Computed values

amorphous InGaZnO4 with a low mass density of 5.53 g cm⁻³, Ga atom (neighbours O at 1.84, 1.87, 1.88 and 1.90 Å; nearest metal Zn at 3.21 Å; 4.65 Å from the defect) at an O vacancy (charge +1; the missing O was bonded to 1 In, 1 Ga and 1 Zn; nearest metals Ga at 1.9 Å, In at 2.1 Å, Zn at 2.7 Å, Zn at 2.8 Å and Zn at 3.4 Å) / LAK on r2SCAN geometries (remark: a learned potential made the glass; it may ionize in a larger cell; this form is never the stable one in HSE06) / net s spin on the atom (in its PAW sphere) 0.004 electrons / net p spin on the atom (in its PAW sphere) 0.003 electrons / net d spin on the atom (in its PAW sphere) 0.001 electrons
amorphous Ga-Zn-O with Ga:Zn = 1:5, Ga atom (neighbours O at 1.85, 1.86 and 1.88 Å; nearest metal Zn at 2.89 Å; 1.75 Å from the defect) with the most spin in its sphere at an O vacancy holding one H (charge 0; as H on metal; the missing O was bonded to 1 Ga and 3 Zn; nearest metals Ga at 1.7 Å, Zn at 2.1 Å, Zn at 2.1 Å, Zn at 2.5 Å and Ga at 3.2 Å) / HSE06 on r2SCAN geometries (remark: a learned potential made the glass; this form is never the stable one in HSE06) / net s spin on the atom (in its PAW sphere) 0.117 electrons / net p spin on the atom (in its PAW sphere) 0.121 electrons / net d spin on the atom (in its PAW sphere) 0.007 electrons
amorphous oxide with a metal composition of In:Ga:Zn = 1:2:1, Ga atom (neighbours O at 1.82, 1.89, 1.90 and 1.92 Å; nearest metal Zn at 3.03 Å; 4.65 Å from the defect) at an O vacancy (charge +1; the missing O was bonded to 2 Ga and 1 Zn; nearest metals Ga at 1.6 Å, Zn at 2.6 Å, Ga at 2.7 Å, Ga at 2.9 Å and Ga at 3.1 Å) / r2SCAN (remark: a learned potential made the glass; this form is never the stable one in HSE06) / net s spin on the atom (in its PAW sphere) 0.005 electrons / net p spin on the atom (in its PAW sphere) 0.004 electrons / net d spin on the atom (in its PAW sphere) 0.002 electrons